Bi2SiSe5 [P21/c] was studied in r2SCAN+rVV10, where its formation energy equals -0.4 eV/atom.

Within r2SCAN meta-GGA, ThBC [P4₁22] is found to have a density of 9.29 g/cm³, an energy above competing phases of -25 meV/atom, a cohesive energy of 7.15 eV/atom and a states at Fermi level of 0.32 per eV per atom. As measured, ThBC (P4122) has a density of 9.47 g/cm³ (from unit cell).

Within r2SCAN meta-GGA, MgWN₂ [R3m] is found to have a formation energy of -1.1 eV/atom.

Within r2SCAN meta-GGA, Fe₃C₄H₆S₃ [C2/m] is found to have a largest atomic moment of 2.91 μB and a magnetisation of 0.00 T.